First-principles data

vacuum-separated HfO2 (100) slab containing 16 cation planes and constructed from the tetragonal structure (space group P42/nmc), indices defined for lattice constants 3.6, 3.6, 5.2 Å, nothing adsorbed by one-shot HSE06 on r2SCAN+rVV10 orbitals and geometries (remark: not checked against measurements; the k-mesh can miss a band edge) → ionisation energy (mean of both faces) 6.62 eV, electron affinity (mean of both faces) 1.26 eV, calculated band gap (counting any surface states) 5.37 eV
unsupported (-101) nanosheet comprising 8 cationic layers of m-Hf0.5Zr0.5O2 (P21/c), ordered in alternate Hf and Zr planes, both in-plane lattice constants strained by +3%, zero adsorbate coverage by HSE06 on r2SCAN+rVV10 geometries (remark: this method missed its lab check; the k-mesh can miss a band edge) → ionisation energy (from the bulk band edge, mean of both faces) 7.19 eV
a free-standing (101) film of 3 cation layers cut from rutile (P42/mnm) TiO2, bare by r2SCAN+rVV10 (remark: the same calculation in HSE06 missed its lab check; the k-mesh can miss a band edge) → ionisation energy (from the bulk band edge, mean of both faces) 6.88 eV
(100)-cut slab of B1-MgO (Fm-3m) with 8 cationic layers and vacuum on both sides, cell: 2×2, cell area: 35 Å², H2O uptake: 4 per face per cell by one-shot HSE06 on r2SCAN+rVV10 orbitals and geometries (remark: not checked against measurements; sensitive to the arrangement of H; the k-mesh can miss a band edge) → ionisation energy (mean of both faces) 5.78 eV, electron affinity (mean of both faces) 0.97 eV, calculated band gap (counting any surface states) 4.81 eV
unsupported (001) nanosheet comprising 8 cationic layers of m-ZrO2 (P21/c), before adsorption by r2SCAN+rVV10 (remark: not checked against measurements; the k-mesh can miss a band edge) → ionisation energy (mean of both faces) 7.32 eV, electron affinity (mean of both faces) 3.37 eV, calculated band gap (counting any surface states) 3.95 eV
free-standing SnO2(110) (α-PbO2-type parent phase, Pbcn, No. 60, thickness of 4 cation layers), indices defined for lattice constants 4.7, 5.7, 5.2 Å, nothing adsorbed by one-shot HSE06 on r2SCAN+rVV10 orbitals and geometries (remark: this method missed its lab check; the k-mesh can miss a band edge) → ionisation energy (from the bulk band edge, mean of both faces) 8.74 eV